Calculated properties

Ni6Cu7Al in Amm2; PBEsol; formation energy: -0.04 eV/atom
Sr2Pb4O4Br3Cl in P1; rev-vdW-DF2; formation energy: -1.80 eV/atom
TiWMo2Se4Te4 in Cm; r2SCAN+D3(BJ); formation energy: -0.53 eV/atom
Mo2W2ReS9Te in Cm; mBEEF (remark: doubtful: it includes the strain energy of another functional's geometry); formation energy: -0.59 eV/atom
In2Ga2S3Se3 in C2; PBEsol; formation energy: -0.50 eV/atom
CuPdCo8Ni in Cm; PBEsol; formation energy: 0.06 eV/atom
LaC8 in P6/mmm; r2SCAN+SOC; formation energy: -0.18 eV/atom
dipalladium silicide in P4/nmm; SevenNet-l3i5 (machine-learned potential); formation energy: -0.62 eV/atom; vs experiment: Pd2Si (P-62m): formation enthalpy = -240 kJ/mol (298 K)
TiW2Al9 in Fmmm; r2SCAN+SOC (remark: doubtful: it includes the strain energy of another functional's geometry); formation energy: -0.26 eV/atom
Ti6In2N in P-3m1; r2SCAN+D3(BJ)-ATM; formation energy: -0.68 eV/atom
HfNiGe2 in P4/nmm; SOGGA (remark: doubtful: it includes the strain energy of another functional's geometry); formation energy: -0.64 eV/atom
TiRuSi in Pnma; PBEsol; formation energy: -0.85 eV/atom
ScAlGeSe in I-4m2; optB88-vdW; formation energy: -0.71 eV/atom
Ag2Cr2SiS6 in C2/m; PET-OMat-S (machine-learned potential) (remark: not the ground state); formation energy: -0.52 eV/atom
SnAsSe3 in P63mc; r2SCAN (remark: doubtful: it includes the strain energy of another functional's geometry); formation energy: -0.21 eV/atom
ScAu8Ag2 in C2/m; r2SCAN; formation energy: -0.29 eV/atom